Simulation summary

Task: estimate the r2SCAN meta-GGA result for Sr₂Pt₂InSi (No. 99).
Answer: D(E) averaged from about 0.2 eV below to about 0.2 eV above EF 0.638 states/eV per atom, ħω_p (directional average) 4.247 eV, ħω_p,ab 4.772 eV, Drude plasma energy ħω_p along the c axis 2.926 eV, direction-averaged ρλ 15.07 10⁻¹⁶ Ω m² and resistivity–mean free path product in the basal plane 12.12 10⁻¹⁶ Ω m²

Task: estimate the HSE06 hybrid DFT result for NbCrCo (Imma) (at 3 GPa).
Answer: D(E) averaged from about 0.2 eV below to about 0.2 eV above EF 0.621 states/eV per atom

Q: What does rSCAN give for TiAl₂ (No. 180) (on the lattice of TiSi2)?
A: The D(E) averaged from about 0.2 eV below to about 0.2 eV above EF is 1.167 states/eV per atom.

Task: estimate the r2SCAN meta-GGA result for Co₇Al (No. 225) (-1.5% uniaxial strain along [001]).
Answer: D(E) averaged from about 0.2 eV below to about 0.2 eV above EF 0.658 states/eV per atom, electron spin polarization in an energy window around EF -62.64 %, largest atomic spin magnetic moment 1.919 μ_B, strain-induced change in total energy 0.290 meV/atom and uniaxial stress (tension positive) -0.694 GPa

Task: estimate the HSE06 hybrid DFT result for YRhIn2 (Cmcm) (+1.6% biaxial strain in the (100) plane, other dimensions held).
Answer: D(E) averaged from about 0.2 eV below to about 0.2 eV above EF 0.467 states/eV per atom, strain-induced change in total energy 6.464 meV/atom and average in-plane normal stress (+ tensile, − compressive) 2.893 GPa

Task: estimate the SOGGA result for Al₃Zn₂Sn (No. 123).
Answer: D(E) averaged from about 0.2 eV below to about 0.2 eV above EF 0.437 states/eV per atom

Q: What does DFT (PBEsol) give for WV₃C₄ (No. 38) (on the lattice of WSi3C4)?
A: The D(E) averaged from about 0.2 eV below to about 0.2 eV above EF is 0.706 states/eV per atom.

Task: estimate the r2SCAN+SOC result for TiVZn₄ (No. 123).
Answer: D(E) averaged from about 0.2 eV below to about 0.2 eV above EF 0.567 states/eV per atom